Simulation summary

Sr3Ga2As4 in C2/c, monoclinic
functional: an optimally tuned hybrid (PBE-based, with a spin-orbit correction)
calculated difference between the minimum direct gap and the fundamental gap with the optimally tuned hybrid functional: 0.11 eV

Ba2Sn3O8 in C2/m, monoclinic
functional: an optimally tuned hybrid (PBE-based, with a spin-orbit correction)
calculated difference between the minimum direct gap and the fundamental gap with the optimally tuned hybrid functional: 0.53 eV

monoclinic HfO2
functional: an optimally tuned hybrid (PBE-based, with a spin-orbit correction)
calculated difference between the minimum direct gap and the fundamental gap with the optimally tuned hybrid functional: 0.08 eV

BaYCuS3 in Cmcm, orthorhombic
functional: an optimally tuned hybrid (PBE-based, with a spin-orbit correction)
calculated difference between the minimum direct gap and the fundamental gap with the optimally tuned hybrid functional: 0.29 eV

monoclinic Sc2O3
functional: an optimally tuned hybrid (PBE-based)
calculated difference between the minimum direct gap and the fundamental gap with the optimally tuned hybrid functional: 0.29 eV
tuned short-range Fock exchange fraction α: 25.2 %
spread of the WF selected for tuning: 1.12 Å²

4H-SnSe2 in P6_3mc, hexagonal
functional: an optimally tuned hybrid (PBE-based, with a spin-orbit correction)
calculated difference between the minimum direct gap and the fundamental gap with the optimally tuned hybrid functional: 0.34 eV

γ-TeO2
functional: an optimally tuned hybrid (PBE-based, with a spin-orbit correction)
calculated difference between the minimum direct gap and the fundamental gap with the optimally tuned hybrid functional: 0.21 eV

CaGeN2 in I-42d, tetragonal
functional: an optimally tuned hybrid (PBE-based, with a spin-orbit correction)
calculated difference between the minimum direct gap and the fundamental gap with the optimally tuned hybrid functional: 0.00 eV